Computed values

monoclinic MnO$_7$SeW (space group P2$_1$/c) by HSE06+D3 -> magnetization M 0.0 μB/atom
Zn3Ge3N4 (space group P21) by r2SCAN -> magnetization M 0.0 μB/atom
orthorhombic Bi$_5$Ge$_2$ (space group Imma) by r2SCAN+rVV10 -> magnetization M 0.0 μB/atom
Fe3OF7 (space group P2/m) by r2SCAN+U -> magnetization M 0.0 μB/atom
monoclinic BaCs$_2$I$_4$ (space group C2) by r2SCAN -> magnetization M 0.0 μB/atom
SrMn3O4 (space group Pnma) by r2SCAN+U -> magnetization M 0.0 μB/atom
RbK2LiGe3Si (space group P212121) by r2SCAN -> magnetization M 0.0 μB/atom
monoclinic N$_3$TaTi (space group C2/m) by r2SCAN -> magnetization M 0.0 μB/atom